Simulation summary

Calculations on the neutral Nbᵢ defect in Rb₃NbSe₃Te [R3m] (simulation box of 32 atoms) with HSE06 hybrid DFT (remark: doubtful) yield a theoretical largest energy gap near the Fermi level of 0.951 eV.

With DFT (PBEsol), we obtain for HfLi₄Hg [C2/m] a ρ of 6.212 g cm⁻³, an average nearest-neighbor distance of 2.808 Å, a lattice constant a of 12.64 Å, a unit-cell parameter b of 2.947 Å, a cell length c of 6.033 Å and a lattice parameter β (conventional cell) of 104.6 degrees.

With MACE-MPA-0 (machine-learned potential), we obtain for Mn₂FeNi₂ [C2/m] a ΔH_mix relative to Mn₂Fe₃ (R3̄m) and Mn₂Ni₃ (R3̄m) of 13.90 meV per atom.

With DFT (PBEsol), we obtain for the (101̄0) surface plane of ZrRhAs [P6̄2m] (d_slab = 11.5 Å) (remark: doubtful: the cell's symmetry or starting geometry may have kept it from a lower structure) a DOS near EF (about ±0.2 eV) of 0.682 states/eV per atom.

Calculations on TiRh4Zn2Ga [P4/mmm] with r2SCAN meta-GGA yield a cell volume per atom of 13.6 Å³/atom.

Calculations on La₈Bi₂AsP₃Te₂ [C2/m] with DFT (PBEsol) yield a cell volume per atom of 30.3 Å³/atom.

Calculations on the Cd_{Ag} defect in AgSn₅ [Fmmm] (1-in-4 replacement) with HSE06 hybrid DFT yield a DOS near EF (about ±0.4 eV) of 0.406 states/eV per atom.

Calculations on Ge substituting for Si (site 2 of 2) in CaPd3Si2 [Imm2] (1 in 12) with r2SCAN meta-GGA yield a DOS near EF (about ±0.4 eV) of 0.350 states/eV per atom.

Calculations on α-Fe₂O₃ [R3̄c] with HSE06 hybrid DFT yield a maximum site-projected spin moment of 4.179 Bohr magnetons. When it is measured, the ordered moment is 5 μB (α, corundum, for Fe, approximate, neutron diffraction).

With DFT (PBEsol), we obtain for Fe substituting for In (site 5 of 6) in In8P5As3 [Cm] (1 in 16) a substitution energy E_sub of 1.64 eV.

With DFT (PBEsol), we obtain for the Ga_{Si} defect in orthorhombic PtSi (doped with 25% gallium) a DOS near EF (about ±0.4 eV) of 0.214 states/eV per atom.

With HSE06 hybrid DFT, we obtain for the (112̄0) surface plane of K₄CdBi₂ [R3̄m] (d_slab = 15.2 Å) a theoretical lowest direct bandgap of 0.607 eV.

Calculations on Cu substituting for Ni (site 1 of 4) in ScMn3Ni8 [P3m1] (1 in 24) with optPBE-vdW (remark: doubtful: it includes the strain energy of another functional's geometry) yield a substitution energy E_sub of 0.31 eV.

Calculations on Al₅GaAsP₅ [R3] with HSE06 hybrid DFT yield an optical transition energy (median) of 5.544 eV.

Calculations on the (100) surface plane of Fe₂ZnAl [I4̄m2] (d_slab = 5.4 Å) with HSE06 hybrid DFT yield a DOS near EF (about ±0.2 eV) of 0.244 states/eV per atom and a maximum site-projected spin moment of 3.137 Bohr magnetons.

With r2SCAN meta-GGA, we obtain for the Mg_{Ni} defect in FeNi₂O₄ [Fd3̄m] (doped with 25% magnesium) an avg. dopant–NN distance (6 neighbors) of 2.038 Å.

Calculations on Y substituting for Sr (12-fold site) in Sr6ZnIn [C2/m] (1 in 24) with r2SCAN meta-GGA yield a DOS near EF (about ±0.4 eV) of 0.923 states/eV per atom.

With DFT (PBEsol), we obtain for the (101̄0) surface plane of TaN [P6̄2m] (d_slab = 16.5 Å) a WF of 4.45 eV. Measurements on TaN (phase not stated) find a work function of 4.3 eV (film, approximate, gate metal).

Calculations on the (110) surface of WRu2Si [P4/mmm] (8.1 Å film) with DFT (PBEsol) yield a DOS near EF (about ±0.2 eV) of 0.772 states/eV per atom.

With r2SCAN meta-GGA, we obtain for the neutral v_{Cl} defect in CsClF₂ [Pnnm] (simulation box of 32 atoms) a mean outward NN displacement Δr around the defect of 0.644 Å and a displacement d_max of the most displaced host atom of 0.645 Å.

Calculations on Cd₈MgSnS₂Te₄Se₄ [P2/m] with r2SCAN meta-GGA yield a cell volume per atom of 24.7 Å³/atom.

With r²SCAN+D3(BJ), we obtain for a sheet of TaSn3SSe7 [Pm] (1 layer) a formation energy from the elements of -0.49 eV per atom.

Calculations on SrSiV₂O₈ [P3̄] with LDA+U (remark: without LO-TO splitting) yield an ω_max(Γ) of 985 1/cm.

With HSE06 hybrid DFT, we obtain for ordered Cd₀.₈Zn₀.₂S₀.₈Se₀.₂ [Imm2] a theoretical Eg of 1.98 eV.